1. AgPt3Sr2Ge4 (space group P-4m2): r2SCAN interband contribution to ε_2 at 3 eV 6.2, interband contribution to ε_2 at 5 eV 6.7